First-principles data

Measurements on unstrained V2Ba3O8 (rhombohedral, R-3m) find an optical gap of 4.0 eV (fundamental absorption boundary, optical absorption). BLYP predicts that V$_{2}$Ba$_{3}$O$_{8}$ (space group R-3m, #166) (-1% biaxial strain parallel to (0001)) has a theoretical band gap of 3.57 eV.
TASK gives Mg$_{3}$Sb$_{2}$O$_{8}$ (space group R-3m, #166) a theoretical band gap of 2.91 eV.
HISS predicts that LiRh$_{2}$Si$_{2}$ (space group P4/mbm, #127) (lattice parameters set to Rh$_{2}$PdSi$_{2}$ values) has a theoretical band gap of 0.00 eV.
r²SCANh gives PbScO2F (space group P21/m) a theoretical band gap of 3.94 eV.